We ran r2SCAN+U on Ni2IrO5 (Pc) and found that its density is 8.03 g/cm³, its energy above competing phases is 69 meV/atom and its states at Fermi level is 0.19 per eV per atom.

When Fe5LaP3(001) surface (#99) is calculated with r2SCAN meta-GGA, the surface energy is 1.03 J/m².

When HfNiBeS4 (#62) (spin-restricted) is calculated with r2SCAN+rVV10, the volume is 17.0 Å³ per atom.

We ran r2SCAN+U on Ga2CoO5 (#12) and found that its volume is 10.4 Å³ per atom.

When NiB3 (Fmmm) is calculated with r2SCAN meta-GGA, the formation energy is 0.10 eV per atom.

When UZnBa2O6 (#225) is calculated with HSE06 hybrid DFT, the calculated least direct gap is 3.62 eV.

When VGd (#2) is calculated with r2SCAN meta-GGA, the formation energy is 0.07 eV per atom.

When ScCu5O4 (#13) is calculated with r2SCAN meta-GGA, the net magnetic moment is 0.00 μB per atom.

We ran r2SCAN+rVV10 on TiMnAuP (Amm2) and found that its volume is 15.9 Å³ per atom.

We ran PBEsol+DMFT at 600 K with a fixed double counting on Fe2CuAl2 (I4/mmm) (double counting: fixed, bands: pbesol, kelvin: 600) and found that its magnetic ions' share of the states at the poorer edge of the gap by DMFT, taken as 0 if there is no gap or a wide band sets it is 0.00 %.

We ran r2SCAN meta-GGA on Cr4InAgS8 (#216) and found that its bulk modulus is 88 GPa.

When BiAg2GeO5 (#61) is calculated with r2SCAN+rVV10, the formation energy is -1.01 eV per atom.

We ran r2SCAN meta-GGA on GaAgTeS (#9) and found that its electronic permittivity by r2SCAN is 8.08.

We ran r2SCAN+rVV10 on VCrSbTe3 (#62) and found that its net magnetic moment is 0.00 μB per atom.

We ran r2SCAN meta-GGA on RuIrSn6 (P-1) and found that its net magnetic moment is 0.00 μB per atom.

When PdCoGe (#62) is calculated with r2SCAN meta-GGA, the largest atomic moment is 0.92 μB, the magnetisation is 0.24 T, the size of the spin polarisation at Fermi level is 53 % and the lead of parallel spins over the best other order is 13 meV per magnetic atom.